Calculated properties

Calculations on Hf3MoO9 in P-1 with r²SCAN yield a net spin moment of 0.00 μB per atom.
Calculations on stibioclaudetite (SbAsO3) with r²SCAN+D4 yield a net spin moment of 0.00 μB per atom.